formula & symmetry & case & method & defect formation energy [eV] \\
\hline
BaPbZr$_2$O$_6$ (barium lead zirconium oxide) & Amm2 & Vac$_{O}^{0}$ (site 3 of 4), 30 atoms per supercell, pure elements as reference & DFT-PBEsol & 4.91 \\